First-principles data

According to rev-vdW-DF2, the reaction AlH(CH3)2* → Al(CH3)2* + H* on Al-terminated RuAl(100) precovered with 11.2 CO per nm² (1.07 nm² cell) (remark: the surface itself rearranges; the layer rearranges into a higher form than its reference, and a lower one may exist) has an Al–H distance in the transition state, breaking bond of 2.22 Å, a ν‡ (magnitude of the imaginary frequency, fixed slab) of 93 1/cm, a net atomic Bader charges summed over the adsorbate in the transition state of 0.14 e and a ΔE_ZPE‡ for the forward reaction of 0.03 eV.
At the rev-vdW-DF2 level, the reaction AlH3(N(CH3)3)* → AlH2(N(CH3)3)* + H* on Ru(0001) precovered with 3.1 Me-amd per nm² (1.59 nm² cell, Me-amd: N,N'-dimethylacetamidinate) shows an Al–H distance in the transition state, breaking bond of 2.61 Å, a ν‡ (magnitude of the imaginary frequency, fixed slab) of 420 1/cm, a net atomic Bader charges summed over the adsorbate in the transition state of 0.79 e and a ΔE_ZPE‡ for the forward reaction of -0.06 eV.
According to rev-vdW-DF2, the reaction AlHF2* → AlF2* + H* on Al-terminated Ni2Al3(10-11) has an Al–H distance in the transition state, breaking bond of 3.53 Å, a ν‡ (magnitude of the imaginary frequency, fixed slab) of 34 1/cm, a net atomic Bader charges summed over the adsorbate in the transition state of -1.50 e and a ΔE_ZPE‡ for the forward reaction of -0.03 eV.
According to rev-vdW-DF2, the AlH2Br–H bond-breaking step AlH3Br* → AlH2Br* + H* on Al-terminated D023-ZrAl3(110) has an Al–H distance in the transition state, breaking bond of 2.56 Å, a ν‡ (magnitude of the imaginary frequency, fixed slab) of 139 1/cm, a net atomic Bader charges summed over the adsorbate in the transition state of -1.88 e and a ΔE_ZPE‡ for the forward reaction of -0.03 eV.